Simulation summary

Compound  Case  Theory  Remark  Preferred charge state for a Fermi level at the valence band top of amorphous In2O3 [e]  Most stable charge state when EF lies at the CBM of a-In2O3 [e]
Zn on In's site with added H near the interface of amorphous HfO2 on amorphous In2O3  3.1 Å into the amorphous In2O3 from interface 1  HISS  one site in one model; shallow levels aren't counted; its depth differs with its charge  2  0.00